Relaxed structures from a DFT study of Ru substituting for Cu at the (112)[1-10] symmetric tilt grain boundary in θ-CuAl2

They can include metastable forms and reference structures, such as a clean host or a free molecule. Learned potentials proposed many of the starting structures, and made any amorphous part.

A periodic cell (Al92Cu45Ru), relaxed in r2SCAN with the first 26 atoms held:
138
Lattice="8.4873 4.8752 0 0 9.7504 0 0 0 24.1337" pbc="T T T"
Cu 2.206 10.492 0.028
Al 5.259 6.214 0.235
Cu 5.397 8.657 0.212
Al 5.373 11.349 0.301
Al 1.018 3.475 0.866
Al 1.043 8.431 1.056
Cu 7.33 7.245 1.544
Cu 3.241 7.186 1.645
Cu 7.439 12.091 1.563
Cu 3.236 2.311 1.651
Al 3.938 4.649 1.85
Al 6.684 4.675 1.794
Al 3.839 9.618 1.832
Al 6.823 9.653 1.849
Cu 1.075 7.252 22.241
Cu 5.279 7.357 22.188
Al 4.603 9.841 22.171
Cu 5.276 12.266 22.185
Cu 1.073 2.346 22.286
Al 7.438 8.477 22.813
Al 7.352 13.242 23.09
Al 3.236 3.047 23.456
Al 3.141 7.976 23.458
Al 8.261 5.855 23.911
Al 8.46 10.733 23.936
Cu 2.489 5.522 24.067
Al 1.095 1.108 2.409
Al 1.139 5.882 2.392
Al 5.328 7.301 3.087
Al 5.35 12.131 3.075
Cu 7.46 6.048 3.742
Al 2.436 3.537 3.833
Cu 3.243 6.01 3.819
Al 2.451 8.413 3.835
Al 8.265 8.433 3.78
Cu 3.236 10.898 3.839
Cu 7.501 10.937 3.793
Al 8.268 13.335 3.76
Al 5.363 4.734 4.459
Al 5.365 9.617 4.469
Al 1.114 1.234 5.217
Al 1.133 6.11 5.225
Cu 7.499 4.858 5.837
Al 4.015 2.384 5.914
Cu 3.244 4.811 5.909
Al 4.01 7.259 5.905
Al 6.734 7.293 5.86
Cu 3.253 9.706 5.914
Cu 7.492 9.731 5.858
Al 6.725 12.176 5.87
Al 1.124 3.58 6.533
Al 1.138 8.459 6.532
Al 5.373 4.903 7.269
Al 5.387 9.797 7.31
Al 8.304 6.15 7.927
Cu 7.518 8.537 7.931
Al 8.315 11.049 7.901
Cu 7.511 13.43 7.93
Cu 3.242 3.632 8.014
Al 2.478 6.078 7.995
Cu 3.27 8.5 8.002
Al 2.494 10.949 8.02
Al 5.381 7.241 8.577
Al 5.385 12.153 8.642
Al 1.142 8.722 9.326
Al 1.114 3.72 9.355
Al 6.717 4.999 9.836
Al 6.89 9.927 9.852
Al 4.116 9.672 10.025
Cu 3.252 2.36 10.116
Al 3.903 4.81 10.121
Cu 3.191 7.268 10.112
Cu 7.441 7.36 10.124
Cu 7.461 12.352 10.173
Al 1.057 6.172 10.79
Al 1.167 1.41 11.053
Al 5.361 6.742 11.379
Al 5.296 11.615 11.401
Al 0.213 8.791 11.848
Al 8.468 8.74 11.865
Ru 5.974 9.194 11.98
Cu 6.251 4.182 12.091
Cu 3.119 5.982 12.285
Al 3.313 8.422 12.315
Al 3.132 3.267 12.365
Al 7.42 11.128 12.973
Al 7.43 6.199 13.118
Cu 1.048 2.51 13.621
Cu 1.137 7.361 13.581
Cu 5.242 12.373 13.747
Cu 5.219 7.368 13.771
Al 1.621 4.95 13.86
Al 1.825 9.925 13.861
Al 4.577 10.005 13.932
Al 4.591 5.01 13.951
Al 7.283 8.726 14.412
Al 7.386 13.507 14.47
Al 3.129 2.491 15.133
Al 3.137 7.323 15.15
Al 0.24 1.277 15.816
Cu 0.958 3.688 15.834
Al 0.215 6.184 15.819
Cu 1.017 8.566 15.802
Cu 5.243 3.739 15.934
Al 6.044 6.222 15.917
Cu 5.228 8.621 15.909
Al 6.034 11.106 15.93
Al 3.108 5.005 16.532
Al 3.121 9.887 16.524
Al 7.348 8.53 17.273
Al 7.381 13.402 17.282
Al 1.76 2.455 17.918
Cu 0.992 4.898 17.913
Al 1.762 7.331 17.917
Cu 1.002 9.766 17.911
Cu 5.245 4.939 17.985
Al 4.473 7.377 17.985
Cu 5.239 9.818 17.994
Al 4.461 12.251 17.983
Al 7.378 6.183 18.585
Al 7.371 11.052 18.595
Al 3.121 4.851 19.365
Al 3.116 9.722 19.358
Cu 0.996 1.226 20.008
Al 0.2 3.605 19.987
Cu 0.993 6.101 20.006
Al 0.211 8.488 19.997
Al 6.033 3.677 20.055
Cu 5.259 6.145 20.058
Al 6.024 8.563 20.07
Cu 5.251 11.011 20.078
Al 3.119 2.499 20.686
Al 3.125 7.381 20.682
Al 7.383 5.938 21.38
Al 7.392 10.929 21.403
Al 1.726 4.746 21.907
Al 1.753 9.653 21.921
Al 4.544 4.929 22.084

A slab (Al92Cu45Ru), relaxed in r2SCAN with the first 26 atoms held:
138
Lattice="8.4873 4.8752 0 0 9.7504 0 0 0 36.73" pbc="T T F"
Al 4.653 9.861 16.33
Cu 5.326 12.283 16.344
Cu 1.134 2.365 16.442
Cu 1.128 7.278 16.404
Cu 5.34 7.372 16.353
Al 7.498 8.501 16.944
Al 7.402 13.268 17.236
Al 3.289 3.054 17.622
Al 3.202 7.982 17.62
Al 0.022 5.878 18.091
Al 8.321 5.877 18.073
Cu 2.542 5.522 18.235
Cu 2.274 10.495 18.33
Al 5.314 6.227 18.544
Cu 5.461 8.673 18.502
Al 5.428 11.358 18.605
Al 1.071 3.484 19.176
Al 1.094 8.432 19.334
Cu 7.394 7.242 19.864
Cu 7.496 12.094 19.878
Cu 3.29 2.313 19.969
Cu 3.291 7.186 19.957
Al 6.75 4.679 20.083
Al 3.899 9.619 20.14
Al 6.899 9.654 20.135
Al 3.986 4.658 20.159
Al 3.205 8.313 6.546
Al 3.199 3.48 6.978
Cu 3.198 6.041 7.182
Al 7.555 6.23 7.544
Al 7.323 11.101 7.538
Al 1.126 4.961 7.659
Al 5.259 4.967 7.692
Cu 1.133 7.434 7.794
Cu 5.27 7.442 7.806
Cu 1.136 2.538 7.92
Cu 5.263 12.293 7.932
Al 1.751 9.945 7.958
Al 4.642 9.949 7.977
Al 7.39 8.648 8.604
Al 7.491 13.518 8.595
Al 3.204 7.392 9.352
Al 3.203 2.399 9.471
Cu 1.093 3.788 10.005
Cu 5.312 3.794 10.026
Al 0.332 6.221 10.023
Al 6.064 6.237 10.046
Cu 1.068 8.614 10.011
Cu 5.325 8.626 10.041
Al 0.315 1.347 10.064
Al 6.084 11.108 10.081
Al 3.201 5.055 10.681
Al 3.195 9.832 10.71
Al 7.44 8.578 11.437
Al 7.439 13.452 11.435
Al 1.837 2.513 12.096
Cu 1.075 4.946 12.102
Cu 5.318 4.961 12.131
Al 1.841 7.388 12.089
Al 4.543 7.404 12.114
Cu 1.066 9.821 12.106
Cu 5.322 9.84 12.147
Al 4.558 12.284 12.122
Al 7.441 6.227 12.747
Al 7.441 11.099 12.753
Al 3.196 4.883 13.523
Al 3.192 9.727 13.519
Cu 1.067 1.269 14.182
Al 0.256 3.645 14.15
Al 6.099 3.705 14.211
Cu 1.059 6.144 14.175
Cu 5.324 6.172 14.213
Al 0.271 8.526 14.164
Al 6.087 8.587 14.227
Cu 5.315 11.037 14.23
Al 3.189 2.526 14.851
Al 3.192 7.405 14.862
Al 7.442 5.954 15.542
Al 7.452 10.952 15.559
Al 1.783 4.775 16.069
Al 1.815 9.681 16.085
Al 4.602 4.947 16.244
Al 1.146 1.102 20.708
Al 1.184 5.898 20.693
Al 5.378 7.295 21.395
Al 5.402 12.128 21.385
Cu 7.515 6.038 22.046
Al 2.465 3.541 22.141
Cu 3.278 6.017 22.131
Al 2.486 8.418 22.138
Al 8.302 8.427 22.083
Cu 7.547 10.939 22.095
Al 8.31 13.332 22.078
Cu 3.272 10.902 22.157
Al 5.403 4.737 22.727
Al 5.392 9.611 22.752
Al 1.139 1.232 23.549
Al 1.157 6.124 23.539
Al 6.74 7.272 24.135
Cu 7.526 9.715 24.141
Cu 3.236 4.825 24.213
Cu 7.536 4.859 24.156
Cu 3.244 9.699 24.229
Al 6.734 12.156 24.157
Al 4.006 2.404 24.256
Al 4.003 7.28 24.252
Al 1.158 3.581 24.89
Al 1.154 8.455 24.919
Al 5.345 4.946 25.431
Al 5.366 9.814 25.511
Cu 7.509 8.492 26.178
Al 8.352 11.011 26.217
Cu 7.511 13.349 26.212
Al 8.329 6.131 26.328
Al 2.534 10.986 26.338
Cu 3.224 3.663 26.365
Al 2.541 6.117 26.368
Cu 3.253 8.531 26.37
Al 5.329 7.341 26.995
Al 5.322 12.16 27.011
Al 1.006 3.708 27.768
Al 6.34 5.007 27.77
Al 1.052 8.549 27.809
Al 6.576 9.846 27.908
Cu 7.354 12.323 28.542
Cu 3.293 2.426 28.569
Cu 3.23 7.296 28.599
Ru 7.368 7.293 28.556
Al 3.422 9.742 28.634
Al 3.363 4.847 28.677
Al 1.083 1.303 28.913
Al 0.954 6.144 28.998
Cu 5.338 3.759 29.613
Cu 5.318 8.685 29.651
Al 5.297 6.285 29.83
Al 5.381 11.143 29.915
Al 7.587 4.81 30.009
Al 7.779 9.215 30.162

A slab (Al92Cu45Ru), relaxed in r2SCAN with the first 26 atoms held:
138
Lattice="8.4873 4.8752 0 0 9.7504 0 0 0 36.73" pbc="T T F"
Al 4.653 9.861 16.33
Cu 5.326 12.283 16.344
Cu 1.134 2.365 16.442
Cu 1.128 7.278 16.404
Cu 5.34 7.372 16.353
Al 7.498 8.501 16.944
Al 7.402 13.268 17.236
Al 3.289 3.054 17.622
Al 3.202 7.982 17.62
Al 0.022 5.878 18.091
Al 8.321 5.877 18.073
Cu 2.542 5.522 18.235
Cu 2.274 10.495 18.33
Al 5.314 6.227 18.544
Cu 5.461 8.673 18.502
Al 5.428 11.358 18.605
Al 1.071 3.484 19.176
Al 1.094 8.432 19.334
Cu 7.394 7.242 19.864
Cu 7.496 12.094 19.878
Cu 3.29 2.313 19.969
Cu 3.291 7.186 19.957
Al 6.75 4.679 20.083
Al 3.899 9.619 20.14
Al 6.899 9.654 20.135
Al 3.986 4.658 20.159
Al 3.204 8.312 6.546
Al 3.199 3.479 6.977
Cu 3.197 6.04 7.183
Al 7.554 6.229 7.543
Al 7.322 11.1 7.54
Al 1.126 4.96 7.659
Al 5.258 4.966 7.693
Cu 1.132 7.433 7.793
Cu 5.269 7.441 7.808
Cu 1.136 2.537 7.92
Cu 5.262 12.292 7.932
Al 1.748 9.944 7.957
Al 4.639 9.947 7.979
Al 7.39 8.646 8.605
Al 7.49 13.518 8.596
Al 3.202 7.392 9.352
Al 3.202 2.398 9.471
Cu 1.092 3.787 10.005
Cu 5.312 3.793 10.026
Al 0.332 6.22 10.023
Al 6.064 6.235 10.047
Cu 1.067 8.614 10.011
Cu 5.324 8.624 10.042
Al 0.315 1.346 10.063
Al 6.083 11.106 10.082
Al 3.2 5.053 10.681
Al 3.193 9.831 10.711
Al 7.44 8.578 11.436
Al 7.438 13.451 11.436
Al 1.838 2.512 12.096
Cu 1.075 4.946 12.103
Cu 5.317 4.96 12.131
Al 1.841 7.388 12.088
Al 4.541 7.403 12.114
Cu 1.064 9.82 12.107
Cu 5.321 9.84 12.147
Al 4.557 12.283 12.121
Al 7.439 6.226 12.746
Al 7.44 11.098 12.754
Al 3.196 4.882 13.523
Al 3.191 9.727 13.52
Cu 1.066 1.268 14.182
Al 0.255 3.645 14.151
Al 6.097 3.705 14.211
Cu 1.059 6.145 14.175
Cu 5.324 6.171 14.212
Al 0.27 8.526 14.165
Al 6.086 8.586 14.227
Cu 5.315 11.037 14.23
Al 3.188 2.526 14.852
Al 3.193 7.404 14.862
Al 7.44 5.954 15.543
Al 7.452 10.952 15.559
Al 1.782 4.774 16.07
Al 1.816 9.681 16.085
Al 4.603 4.947 16.242
Al 1.141 1.106 20.706
Al 1.185 5.894 20.694
Al 5.376 7.295 21.396
Al 5.403 12.125 21.384
Cu 7.506 6.044 22.044
Al 2.462 3.546 22.136
Cu 3.277 6.019 22.134
Al 2.487 8.417 22.135
Al 8.297 8.428 22.09
Cu 7.548 10.934 22.098
Al 8.309 13.334 22.071
Cu 3.271 10.905 22.154
Al 5.392 4.73 22.741
Al 5.398 9.609 22.754
Al 1.136 1.239 23.535
Al 1.156 6.12 23.545
Cu 7.518 4.86 24.138
Al 4 2.404 24.248
Cu 3.242 4.828 24.218
Al 4.013 7.278 24.248
Al 6.744 7.28 24.156
Cu 3.246 9.699 24.218
Cu 7.527 9.721 24.167
Al 6.742 12.156 24.154
Al 1.146 3.573 24.895
Al 1.147 8.46 24.891
Al 5.343 5.023 25.499
Al 5.36 9.761 25.515
Cu 7.508 8.479 26.236
Cu 7.509 13.373 26.191
Cu 3.229 3.647 26.341
Al 8.352 6.12 26.264
Cu 3.23 8.502 26.345
Al 8.329 10.991 26.268
Al 2.523 6.109 26.371
Al 2.559 10.957 26.366
Al 5.327 12.18 26.947
Al 5.297 7.449 27.282
Al 1.075 3.628 27.745
Al 6.426 5.005 27.835
Al 1.073 8.514 27.753
Al 6.485 9.89 27.914
Cu 7.47 7.236 28.532
Cu 7.372 12.273 28.461
Cu 3.3 2.397 28.559
Al 3.511 4.827 28.582
Al 3.512 9.674 28.626
Cu 3.206 7.244 28.662
Al 1.109 1.204 28.963
Al 0.986 6.078 28.965
Cu 5.408 3.708 29.63
Ru 5.46 8.645 29.688
Al 5.4 6.21 30.019
Al 5.337 11.107 30.006
Al 7.727 4.517 30.088
Al 7.763 9.241 30.178

A slab (Al92Cu45Ru), relaxed in r2SCAN with the first 26 atoms held:
138
Lattice="8.4873 4.8752 0 0 9.7504 0 0 0 36.73" pbc="T T F"
Al 4.653 9.861 16.33
Cu 5.326 12.283 16.344
Cu 1.134 2.365 16.442
Cu 1.128 7.278 16.404
Cu 5.34 7.372 16.353
Al 7.498 8.501 16.944
Al 7.402 13.268 17.236
Al 3.289 3.054 17.622
Al 3.202 7.982 17.62
Al 0.022 5.878 18.091
Al 8.321 5.877 18.073
Cu 2.542 5.522 18.235
Cu 2.274 10.495 18.33
Al 5.314 6.227 18.544
Cu 5.461 8.673 18.502
Al 5.428 11.358 18.605
Al 1.071 3.484 19.176
Al 1.094 8.432 19.334
Cu 7.394 7.242 19.864
Cu 7.496 12.094 19.878
Cu 3.29 2.313 19.969
Cu 3.291 7.186 19.957
Al 6.75 4.679 20.083
Al 3.899 9.619 20.14
Al 6.899 9.654 20.135
Al 3.986 4.658 20.159
Al 3.206 8.314 6.542
Al 3.2 3.481 6.978
Cu 3.198 6.042 7.178
Al 7.555 6.23 7.544
Al 7.323 11.102 7.539
Al 1.128 4.962 7.659
Al 5.257 4.968 7.696
Cu 1.133 7.435 7.791
Cu 5.27 7.442 7.807
Cu 1.137 2.538 7.92
Cu 5.264 12.293 7.933
Al 1.752 9.945 7.956
Al 4.641 9.948 7.978
Al 7.39 8.648 8.604
Al 7.492 13.519 8.595
Al 3.203 7.392 9.349
Al 3.204 2.399 9.471
Cu 1.093 3.788 10.005
Cu 5.312 3.794 10.027
Al 0.334 6.221 10.022
Al 6.064 6.237 10.048
Cu 1.068 8.614 10.009
Cu 5.326 8.625 10.042
Al 0.316 1.346 10.063
Al 6.085 11.107 10.081
Al 3.201 5.056 10.681
Al 3.195 9.831 10.71
Al 7.441 8.578 11.437
Al 7.439 13.452 11.436
Al 1.838 2.513 12.096
Cu 1.075 4.946 12.102
Cu 5.317 4.96 12.131
Al 1.842 7.388 12.087
Al 4.541 7.403 12.115
Cu 1.065 9.821 12.105
Cu 5.322 9.84 12.147
Al 4.558 12.283 12.121
Al 7.44 6.225 12.747
Al 7.441 11.098 12.753
Al 3.196 4.883 13.524
Al 3.191 9.726 13.519
Al 0.256 3.645 14.15
Cu 1.067 1.268 14.181
Al 6.1 3.705 14.21
Cu 1.059 6.144 14.175
Cu 5.324 6.171 14.213
Al 0.272 8.526 14.163
Al 6.085 8.586 14.227
Cu 5.315 11.037 14.23
Al 3.188 2.526 14.851
Al 3.193 7.406 14.862
Al 7.442 5.951 15.543
Al 7.452 10.952 15.56
Al 1.781 4.774 16.07
Al 1.816 9.681 16.085
Al 4.603 4.947 16.244
Al 1.145 1.103 20.706
Al 1.188 5.894 20.691
Al 5.378 7.295 21.395
Al 5.405 12.127 21.387
Cu 7.511 6.041 22.036
Al 2.468 3.541 22.135
Cu 3.28 6.026 22.139
Al 2.497 8.425 22.146
Al 8.306 8.426 22.089
Cu 7.553 10.929 22.089
Al 8.317 13.326 22.063
Cu 3.278 10.9 22.162
Al 5.404 4.742 22.735
Al 5.401 9.609 22.755
Al 1.142 1.229 23.532
Al 1.157 6.122 23.544
Cu 7.533 4.836 24.125
Al 6.744 12.145 24.146
Al 4.003 2.406 24.248
Cu 3.257 4.83 24.206
Al 4.026 7.288 24.246
Al 6.758 7.266 24.153
Cu 7.535 9.713 24.153
Cu 3.248 9.718 24.252
Al 1.163 3.579 24.882
Al 1.157 8.46 24.912
Al 5.38 4.945 25.484
Al 5.38 9.803 25.499
Al 8.376 6.103 26.209
Cu 7.551 8.459 26.215
Al 8.361 10.996 26.237
Cu 7.492 13.343 26.206
Cu 3.25 3.712 26.32
Al 2.546 6.128 26.349
Cu 3.243 8.515 26.356
Al 2.551 11.021 26.422
Al 5.324 7.324 27.029
Al 5.28 12.169 27.021
Al 1.105 3.65 27.799
Al 6.518 5.035 27.844
Al 1.043 8.559 27.767
Al 6.519 9.872 27.849
Cu 7.403 7.381 28.526
Cu 7.379 12.233 28.518
Ru 3.288 2.406 28.588
Cu 3.279 7.289 28.598
Al 3.462 9.708 28.643
Al 3.475 4.858 28.656
Al 1.077 1.283 29.016
Al 1.032 6.132 28.963
Cu 5.45 3.786 29.633
Cu 5.418 8.613 29.611
Al 5.424 6.265 29.938
Al 5.287 11.145 29.888
Al 7.759 4.538 30.139
Al 7.641 9.523 30.206

A slab (Al92Cu45Ru), relaxed in r2SCAN with the first 26 atoms held:
138
Lattice="8.4873 4.8752 0 0 9.7504 0 0 0 36.73" pbc="T T F"
Al 4.653 9.861 16.33
Cu 5.326 12.283 16.344
Cu 1.134 2.365 16.442
Cu 1.128 7.278 16.404
Cu 5.34 7.372 16.353
Al 7.498 8.501 16.944
Al 7.402 13.268 17.236
Al 3.289 3.054 17.622
Al 3.202 7.982 17.62
Al 0.022 5.878 18.091
Al 8.321 5.877 18.073
Cu 2.542 5.522 18.235
Cu 2.274 10.495 18.33
Al 5.314 6.227 18.544
Cu 5.461 8.673 18.502
Al 5.428 11.358 18.605
Al 1.071 3.484 19.176
Al 1.094 8.432 19.334
Cu 7.394 7.242 19.864
Cu 7.496 12.094 19.878
Cu 3.29 2.313 19.969
Cu 3.291 7.186 19.957
Al 6.75 4.679 20.083
Al 3.899 9.619 20.14
Al 6.899 9.654 20.135
Al 3.986 4.658 20.159
Al 3.227 8.294 6.532
Al 3.166 3.407 6.911
Cu 3.204 6.026 7.118
Al 7.545 6.215 7.397
Al 7.327 11.111 7.548
Al 1.137 4.973 7.634
Al 5.246 4.938 7.669
Cu 1.137 7.437 7.778
Cu 5.249 7.407 7.804
Al 1.759 9.976 7.839
Ru 1.088 2.551 7.927
Al 4.7 9.921 7.942
Cu 5.268 12.284 7.94
Al 7.398 8.61 8.558
Al 7.476 13.534 8.601
Al 3.188 7.372 9.332
Al 3.144 2.41 9.421
Al 0.316 1.359 10.011
Cu 5.279 3.785 10.03
Al 6.042 6.208 10.038
Al 0.32 6.252 10.04
Cu 1.081 8.627 9.978
Cu 5.337 8.606 10.023
Cu 1.074 3.842 10.072
Al 6.057 11.104 10.08
Al 3.199 5.058 10.722
Al 3.209 9.839 10.698
Al 7.44 13.472 11.41
Al 7.424 8.592 11.451
Al 1.815 2.517 12.126
Cu 1.061 4.96 12.131
Cu 5.316 4.952 12.145
Al 1.84 7.405 12.087
Al 4.537 7.395 12.104
Cu 1.065 9.837 12.079
Cu 5.313 9.838 12.142
Al 4.532 12.278 12.112
Al 7.445 6.219 12.733
Al 7.426 11.12 12.761
Al 3.196 4.899 13.544
Al 3.183 9.727 13.505
Al 0.272 8.538 14.148
Cu 1.062 1.259 14.185
Al 0.252 3.642 14.171
Al 6.096 3.699 14.211
Cu 1.054 6.156 14.181
Cu 5.327 6.17 14.218
Al 6.083 8.588 14.216
Cu 5.306 11.034 14.231
Al 3.18 2.524 14.843
Al 3.195 7.411 14.862
Al 7.441 5.944 15.544
Al 7.446 10.952 15.563
Al 1.78 4.779 16.076
Al 1.815 9.678 16.086
Al 4.597 4.947 16.247
Al 1.143 1.103 20.707
Al 1.185 5.896 20.693
Al 5.376 7.288 21.395
Al 5.402 12.124 21.387
Cu 7.509 6.039 22.043
Al 2.465 3.542 22.136
Cu 3.275 6.016 22.137
Al 2.487 8.416 22.136
Al 8.3 8.424 22.088
Cu 7.55 10.93 22.092
Al 8.313 13.327 22.068
Cu 3.27 10.902 22.158
Al 5.393 4.733 22.74
Al 5.398 9.605 22.741
Al 1.135 1.23 23.542
Al 1.153 6.11 23.552
Cu 7.523 4.835 24.132
Cu 3.242 4.811 24.217
Al 4.001 7.267 24.25
Al 6.741 7.263 24.152
Cu 3.245 9.691 24.222
Cu 7.527 9.706 24.152
Al 6.742 12.142 24.15
Al 4.002 2.395 24.256
Al 1.145 3.57 24.91
Al 1.146 8.45 24.907
Al 5.358 4.92 25.487
Al 5.361 9.796 25.488
Al 8.348 6.106 26.236
Cu 7.502 8.461 26.222
Al 8.345 10.982 26.246
Cu 7.502 13.341 26.21
Al 2.527 6.095 26.349
Cu 3.228 3.639 26.361
Cu 3.234 8.515 26.36
Al 2.531 10.969 26.356
Al 5.309 7.294 26.992
Al 5.308 12.175 26.992
Al 1.039 3.644 27.785
Al 6.476 5.003 27.848
Al 1.04 8.519 27.775
Al 6.468 9.88 27.851
Cu 7.356 7.355 28.543
Cu 7.356 12.233 28.539
Cu 3.259 2.389 28.596
Al 3.434 4.829 28.608
Cu 3.256 7.265 28.591
Al 3.432 9.702 28.619
Al 1.007 1.218 28.952
Al 1.005 6.097 28.955
Cu 5.363 3.728 29.609
Cu 5.363 8.602 29.614
Al 5.337 6.232 29.932
Al 5.339 11.107 29.94
Al 7.638 4.591 30.192
Al 7.635 9.474 30.194
